First-principles data

## amorphous InGaZnO4, Ga atom (bonded to 5 O; to 4 O without the defect; 3.28 Å from the defect) at an O vacancy (charge +2; the missing O was bonded to 2 Ga and 1 Zn; nearest metals Zn at 1.6 Å, Ga at 2.3 Å, Ga at 2.3 Å, Ga at 2.6 Å and Ga at 3.2 Å)
LAK on r2SCAN geometries results
remark: such values missed their lab check; a learned potential made the glass
⁷¹Ga C_Q: -11.9 MHz

## gas-phase dissociative electron attachment e⁻ + WO(NMe2)2 → WO(NMe2)⁻ + NMe2
r2SCAN-D4//ωB97X-D3(BJ) results
remark: not checked against measurements; a ground state's spin is unsure
thermochemical threshold at 0 K: 3.12 eV

## amorphous ternary oxide containing indium and zinc in a mole ratio of 5 to 1, O atom (bonded to 3 In and 1 Zn; 3.88 Å from the defect) at interstitial H (charge +1; as a hydroxyl; nearest metals In at 2.6 Å, In at 2.7 Å, In at 2.9 Å, In at 3.0 Å and In at 3.2 Å)
r2SCAN meta-GGA results
remark: not checked against measurements; a learned potential made the glass; without the cell's charged background, about 0.2 eV higher per unit of positive charge; with the core hole its sign may differ
initial-state O 1s binding energy relative to the average for oxygen in the defect-free film: 0.16 eV
defect-induced initial-state shift in the O 1s binding energy of the same atom: 0.12 eV

## P atom inserted into amorphous WN, relaxation started from the biggest holes in the network, averaged over sites
r2SCAN meta-GGA results
remark: a learned potential made the glass
Bader charge of P at rest: -0.11 e
Bader atomic volume of P in the relaxed resting position: 14.6 Å³
P magnetic moment at the energy minimum: 0.0 μB
separation of the phosphorus atom from its closest neighbor in the relaxed state: 2.05 angstrom

## amorphous Ga-Zn oxide (Ga:Zn = 5:1), Ga atom (bonded to 4 O; 3.86 Å from the defect) at an O vacancy holding one H (charge +1; as H on metal; the missing O was bonded to 3 Ga; nearest metals Ga at 1.8 Å, Ga at 2.0 Å, Ga at 2.0 Å, Zn at 3.2 Å and Ga at 3.4 Å)
r2SCAN meta-GGA results
remark: such values missed their lab check; a learned potential made the glass; includes a lasting rearrangement of the glass
⁷¹Ga C_Q: -12.9 MHz
electric field gradient asymmetry parameter: 0.79

## Ru [P63/mmc], Ag on Ru's site at the top of the slip by 1/3[1-100] on (0001)
r2SCAN meta-GGA results
remark: not checked against measurements; the reference site may not be converged
E_seg at the site nearest the fault plane, negative for binding: -0.744 eV
change in fault energy per 1% of sites, estimated for a dilute random solid solution: -31.3 mJ/m²

## B in place of one Ir atom in the top plane of the stepped Ir(211) surface, B relaxes off the site
r2SCAN+rVV10 on rescaled rev-vdW-DF2 geometries results
remark: the same calculation in rev-vdW-DF2 missed its lab check on pure metals
substitution energy of B for Ir (B referenced to gas-phase BH3 minus 3/2 H2, Ir to solid Ir): -1.53 eV
segregation energy ΔE_seg referenced to a like site 4.6 Å beneath the surface (negative values favour this site): -2.16 eV

## MoP [P-6m2], free-standing 1.12 nm thick (10-10) film, 8 atomic layers, unlike faces with the top one P-terminated, 300 K, current along [0001]
RPBE on rescaled r2SCAN geometries results
remark: not checked against measurements
G_ball/W: 8.44 G₀/nm
area-specific ballistic conductance G_bal/A: 0.580 ×10¹⁵ S/m²
specific ballistic conductance (G/A) divided by its bulk value: 0.787
fraction of bulk conductivity at the same constant scattering time: 0.426

## one Zn atom on suspended single-layer 1H-MoSe2 with a vacancy cluster of one Mo plus three nearest-neighbour Se atoms, cut from the top face, at its adsorption site for approach from above
r2SCAN+rVV10 results
Bader effective charge of Zn, positive for electron loss: 0.44 e
Hirshfeld moment on Zn: 0.00 μB
total magnetic moment: 0 μB
closest Zn–Se distance: 2.44 angstrom
closest Zn–Mo distance: 2.77 angstrom

## methylated amorphous SiO2 (a model of SiOCH), with 2.8 Si-CH3 and 1.4 OH per nm², SiH3Cl adsorbed, 1.45 nm² cell
transition-state theory on HSE06-D3(BJ)//r2SCAN+rVV10 results
remark: not checked against measurements; one patch of a glass that a learned potential made; the slab may have a lower form
activation energy for molecular desorption from the Arrhenius equation at 250 °C: 0.43 eV
base-10 logarithm of the rate constant for desorption of the intact molecule in s⁻¹ at 150 °C: 10.1
base-10 logarithm of the rate constant for desorption of the intact molecule in s⁻¹ at 250 °C: 11.1
base-10 logarithm of the rate constant for desorption of the intact molecule in s⁻¹ at 350 °C: 11.7
base-10 logarithm of the rate constant for desorption of the intact molecule in s⁻¹ at 450 °C: 12.2

## single Re atom on S-deficient freestanding monolayer 1H-MoS2, two neighbouring S atoms removed from the top surface
rev-vdW-DF2 on r2SCAN+rVV10 geometries results
remark: not checked against measurements; a trap on the path costs more to leave; from below, a trap on the path costs more to leave
activation energy for passing through the sheet from above, starting from the landing site: 3.28 eV
through-sheet diffusion barrier from below, starting at the landing site: 0.01 eV

## Al1 Co1 [Pm-3m, #221], unsupported nanowire of diameter 0.78 nm with its axis along [100], made, wire stoichiometry Al6Co6, 12 atoms in the 1D unit cell
RPBE on rescaled PBEsol geometries results
electronic density of states at the Fermi energy, N(E_F): 0.671 states/(eV atom)